1. monoclinic (P21/c) ZrO2 with Mg on 3.12% of the cation sites, compensating vacancies on 1.56% of the O sites and uncompensated vacancies on 3.12% of the O sites, stress-free, one quasi-random Zr31MgO61 cell: HSE06 (remark: not checked against measurements) mean static relative permittivity at constant strain 19.0, average high-frequency dielectric constant ε∞ 4.91, smallest principal component of the clamped static dielectric tensor 16.4, intermediate principal static κ at fixed strain 19.7, highest principal component of the static clamped-strain permittivity 21.0